Q: What does PBE (216 sites) and PyCCE give for the NV⁻ center in diamond with 2.45% ¹³C under (+0.6, +0.6, 0)% strain?
A: The contact coupling a of ¹³C at C1 is 116 MHz, the nuclear memories per centre is 0.865 and the Ramsey time T2* is 0.574 µs.